According to r2SCAN, NiYAsO [No. 129] has a formation energy per atom of -2.02 eV/atom. According to r²SCAN+rVV10, ZrNiAl-type RuScSi has a formation energy per atom of -0.97 eV/atom. According to r2SCAN, AlScSi [No. 63] has a mass density of 3.22 g/cc, a formation energy with respect to competing phases of 11 meV/atom, a cohesion energy of 4.71 eV/atom and a density of states at the Fermi level of 0.30 per eV per atom. At the HSE06 level, Ag3SeBr [P21/m] shows a calculated band gap of 0.92 eV. At the r²SCAN+rVV10 level, Cr3Tl2RbO12 [No. 12] (remark: without LO-TO splitting) shows a highest phonon wavenumber at q = 0 (without LO–TO splitting) of 1022 cm⁻¹. At the r2SCAN level, Cd3PoSe2 [Imm2] shows a mass density of 6.14 g/cc, a formation energy with respect to competing phases of 19 meV/atom and a cohesion energy of 2.35 eV/atom. At the HSE06 level, In2Ba3P4 [No. 15] shows a calculated minimum direct energy gap of 1.82 eV. According to r²SCAN+rVV10, Na3N [No. 166] has a mass density of 1.17 g/cc, a formation energy with respect to competing phases of 36 meV/atom, a cohesion energy of 2.09 eV/atom and a density of states at the Fermi level of 0.30 per eV per atom. According to r²SCAN+rVV10, averaged at 300 K, Mg5CaSb2As2 [No. 164] has a direction-averaged hole mass of 0.63 m_0. At the r²SCAN+rVV10 level, GaSr2N2I [No. 166] shows a conduction-band density of states effective mass of 0.42 m_0, a smallest principal value of the conduction-band effective mass tensor of 0.36 m_0, a maximum directional electron effective mass of 0.49 m_0, an energy separation to the next conduction band at the CBM of 2.60 eV, a hole DOS mass of 10.30 m_0 and a hole effective mass in the lightest direction of 3.73 m_0. According to HSE06, K3NaF4 [Fmm2] has a calculated minimum direct energy gap of 8.09 eV. At the r2SCAN level, Cu2Ca2I [No. 194] shows a mass density of 4.30 g/cc, a formation energy with respect to competing phases of -9 meV/atom, a cohesion energy of 3.29 eV/atom and a density of states at the Fermi level of 0.41 per eV per atom.